Calculated properties

| compound | symmetry | case | theory | cell volume per atom [A^3/atom] |
|---|---|---|---|---|
| CaSrNBr | P6<sub>3</sub>mc | - | r²SCAN | 22.4 |
| Mo<sub>6</sub>Ta<sub>2</sub>TiZr | Amm2 | (001)-plane biaxial strain: -1% | PET-OMat-S (machine-learned potential) | 16.7 |